* FeTa3S6 (P6322, no. 182): r2SCAN+rVV10 mean atomic volume 17.4 Å³/atom